Q: What does r²SCAN give for a (211)-oriented surface of La5Ru3Al2 [I2_13, No. 199] (La termination above 2 La and, on the other side, La termination above LaAl)?
A: The average surface formation energy is 0.98 J/m² and the mean surface stress (fxx + fyy)/2 (tension positive) is 0.9 N/m.

Q: What does r²SCAN give for the (110) surface of BaMg2PtAg [I4mm] (ending in 2 Mg over BaPtAg and, on the other side, ending in BaPtAg over 2 Mg)?
A: The average surface formation energy is 0.79 J/m² and the mean surface stress (fxx + fyy)/2 (tension positive) is 0.4 N/m.

Task: estimate the r2SCAN+rVV10 result for a (10-10)-oriented surface of TlBi2 [P6/mmm, No. 191] (Tl termination above Bi and, on the other side, Bi termination above Bi).
Answer: average surface formation energy 0.47 J/m² and mean surface stress (fxx + fyy)/2 (tension positive) 0.0 N/m

Task: estimate the r²SCAN result for the (110) surface of A15 Nb3Ga [Pm-3n] (ending in half a plane of Nb over Nb and Nb and, on the other side, ending in half a plane of Nb over Ga).
Answer: average surface formation energy 2.22 J/m² and mean surface stress (fxx + fyy)/2 (tension positive) 1.8 N/m

Q: What does r²SCAN give for a (103)-oriented surface of La3Nb2N5Se2 [I4/mmm, No. 139] (N termination above Nb (out of NbN), LaN (out of La2N) and NbN and, on the other side, La (out of La2N) termination above N (out of NbN) and Se)?
A: The average surface formation energy is 1.26 J/m² and the mean surface stress (fxx + fyy)/2 (tension positive) is 0.6 N/m.

Task: estimate the r²SCAN result for a (131)-oriented surface of Ba7Al4Ge9 [Fmm2, No. 42] (Ge termination above Ba, Ge and Ba and, on the other side, Ba termination above BaAlGe).
Answer: average surface formation energy 0.64 J/m² and mean surface stress (fxx + fyy)/2 (tension positive) 0.6 N/m

Task: estimate the r²SCAN result for a (11-20)-oriented surface of Y2Co12P7 [P-6, No. 174] (CoP termination above P and, on the other side, Co termination above Y2P, Co and P).
Answer: average surface formation energy 2.18 J/m² and mean surface stress (fxx + fyy)/2 (tension positive) 1.3 N/m

Q: What does r2SCAN+rVV10 give for the (101) surface of AgCuCdSiTe4 [I-4] (ending in half a plane of Cd over Te)?
A: The average surface formation energy is 0.48 J/m² and the mean surface stress (fxx + fyy)/2 (tension positive) is -0.1 N/m.